Computed values

compound & space group & case & theory & remark & result \\
\hline
NbN & P-6m2 & chromium diffusion by exchange with a vacancy, Nb sublattice, paired with V_Nb, rich limits at the elemental references or the onset of spontaneous vacancy formation, other compounds not considered & PBEsol on r2SCAN geometries & the same calculation in r2SCAN missed its lab check; diffusion in real samples may be far faster & activation energy of diffusion with equilibrium vacancies, Nb-rich 6.67 eV; activation energy of diffusion with equilibrium vacancies, N-rich 4.01 eV \\
TaN & P-6m2 & gold diffusion by exchange with a vacancy, N sublattice, paired with V_N, rich limits at the elemental references or the onset of spontaneous vacancy formation, other compounds not considered & r2SCAN & this method missed its lab check; may not be converged with the cell's size; diffusion in real samples may be far faster & activation energy of diffusion with equilibrium vacancies, Ta-rich 5.75 eV; activation energy of diffusion with equilibrium vacancies, N-rich 8.40 eV \\
CoSi2 & Fm-3m & rhodium diffusion by exchange with a vacancy, Rh on an Si site next to an Si vacancy, the lowest-energy complex having Rh shifted to Co's site, μ limits set by elemental references or spontaneous vacancies, other phases excluded & r2SCAN & this method missed its lab check; an upper bound; a lower path may be missing; diffusion in real samples may be far faster & activation energy of diffusion with equilibrium vacancies, Co-rich 2.90 eV; activation energy of diffusion with equilibrium vacancies, Si-rich 3.52 eV \\
NbAl3 & I4/mmm & sodium diffusion by exchange with a vacancy, Al sublattice, paired with V_Al, rich limits at the elemental references or the onset of spontaneous vacancy formation, other compounds not considered & RPBE on r2SCAN geometries & the same calculation in r2SCAN missed its lab check; an upper bound; diffusion in real samples may be far faster & activation energy of diffusion with equilibrium vacancies, Nb-rich 2.80 eV; activation energy of diffusion with equilibrium vacancies, Al-rich 3.36 eV \\
Ta & Im-3m & lanthanum diffusion by exchange with a vacancy, substituting for Ta, as a complex with a vacant Ta site & RPBE on r2SCAN geometries & the same calculation in r2SCAN missed its lab check on differences between solutes & Q with thermal equilibrium vacancies 3.00 eV; diffusion activation energy at constant vacancy concentration 0.05 eV \\
ZrC & Fm-3m & titanium diffusion by exchange with a vacancy, Zr sublattice, paired with V_Zr, rich limits at the elemental references or the onset of spontaneous vacancy formation, other compounds not considered & optB86b-vdW on r2SCAN geometries & the same calculation in r2SCAN missed its lab check; a lower path may be missing; diffusion in real samples may be far faster & activation energy of diffusion with equilibrium vacancies, Zr-rich 12.17 eV; activation energy of diffusion with equilibrium vacancies, C-rich 10.98 eV \\
ZrSi2 & Cmcm & indium diffusion by exchange with a vacancy, on Si's site, paired with a Si vacancy, axes c < a < b, rich limits from the pure elements or spontaneous vacancy formation, competing phases ignored & RPBE on r2SCAN geometries & the same calculation in r2SCAN missed its lab check; diffusion in real samples may be far faster & activation energy of diffusion with equilibrium vacancies, Zr-rich 1.03 eV; activation energy of diffusion with equilibrium vacancies, Si-rich 1.86 eV \\
Mo3Al & Pm-3n & W migration by the vacancy mechanism, on Mo's site, paired with a vacancy of Mo, rich limits set by the pure elements or spontaneous vacancies, ignoring other compounds & PBEsol on r2SCAN geometries & the same calculation in r2SCAN missed its lab check; diffusion in real samples may be far faster & activation energy of diffusion with equilibrium vacancies, Mo-rich 6.82 eV; activation energy of diffusion with equilibrium vacancies, Al-rich 6.51 eV \\
OsAl & Pm-3m & potassium diffusion by exchange with a vacancy, Al sublattice, paired with V_Al, rich limits at the elemental references or the onset of spontaneous vacancy formation, other compounds not considered & optB86b-vdW on r2SCAN geometries & the same calculation in r2SCAN missed its lab check; diffusion in real samples may be far faster & activation energy of diffusion with equilibrium vacancies, Os-rich 4.38 eV; activation energy of diffusion with equilibrium vacancies, Al-rich 5.12 eV \\
Ru2Al3 & I4/mmm & manganese diffusion by exchange with a vacancy, Ru sublattice, paired with V_Ru, rich limits at the elemental references or the onset of spontaneous vacancy formation, other compounds not considered & r2SCAN & this method missed its lab check; an upper bound; diffusion in real samples may be far faster & activation energy of diffusion with equilibrium vacancies, Ru-rich 5.87 eV; activation energy of diffusion with equilibrium vacancies, Al-rich 3.95 eV \\
Nb2N & P-31m & beryllium diffusion by exchange with a vacancy, Nb sublattice, paired with V_Nb, rich limits at the elemental references or the onset of spontaneous vacancy formation, other compounds not considered & PBEsol on r2SCAN geometries & the same calculation in r2SCAN missed its lab check; diffusion in real samples may be far faster & activation energy of diffusion with equilibrium vacancies, Nb-rich 5.50 eV; activation energy of diffusion with equilibrium vacancies, N-rich 3.90 eV \\
Ti2CN & I41/amd & manganese diffusion by exchange with a vacancy, ordered compound, not a random alloy, X_Ti–V_Ti pair (X = migrating atom) & PBEsol on r2SCAN geometries & the same calculation in r2SCAN missed its lab check; diffusion in real samples may be far faster & activation energy for diffusion including the vacancy formation energy relative to bulk titanium 9.79 eV \\